Computed values

r2SCAN+SOC predicts that Al₂V₃Ti₃C₄ in #164 (at the lattice parameters of Ti₃Ta₃Al₂C₄) has an electronic density of states near the Fermi level (within about 0.4 eV) of 0.456 states/eV per atom.
DFT (LDA) gives AgLa₂Si in #225 a lowest optical phonon frequency at Γ (imaginary shown as negative) of 75.00 cm-1.
DFT (LDA) gives GaBr₂I in #194 ((11-20) biaxial strain, ε = -0.5%) (remark: doubtful: it relaxed to a cell whose proportions differ from the given one's by over 8%) a cell volume per atom of 34.9 Å3/atom.
r2SCAN+D3(BJ) predicts that Sb₂Se₂Te in #160 (-2.4% [1-100] uniaxial strain) has a strain averaged over the two transverse directions of 0.788 %.
DFT-PBEsol predicts that MnAl2Te4 in I-42m has a maximum spin magnetic moment on a single atom of 4.203 Bohr magnetons.
DFT (LDA) gives Ir₃Ti in #194 an electronic density of states near the Fermi level (within about 0.2 eV) of 0.864 states/eV per atom.
DFT (r2SCAN) predicts that Al₂Pt₂La in #139 has an electronic density of states near the Fermi level (within about 0.2 eV) of 0.611 states/eV per atom, a Drude plasma energy ħω_p averaged over directions of 5.805 eV, an intraband plasma energy for polarisation parallel to the basal plane of 6.488 eV, a direction-averaged ρλ of 9.564 10⁻¹⁶ Ω m², an ab-plane ρ × λ of 7.621 10⁻¹⁶ Ω m² and a ρλ product along [001] of 19.51 10⁻¹⁶ Ω m².
r2SCAN+rVV10+SOC predicts that NbAuLi in Cmme has an electronic density of states near the Fermi level (within about 0.2 eV) of 0.437 states/eV per atom.